Crystal	Symmetry	Theory	g(EF) [per eV per atom]
lanthanum mercury carbide La2HgC2	C2/c, #15	DFT (r2SCAN)	0.34
lanthanum iridium zinc phosphide La2Ir3ZnP4	P-4m2, #115	DFT (r2SCAN)	0.33
Ta5Mo4Ir	P4/mmm	DFT (r2SCAN)	0.50
intermetallic Mg8CoSn2	C2/m, #12	DFT (r2SCAN)	0.39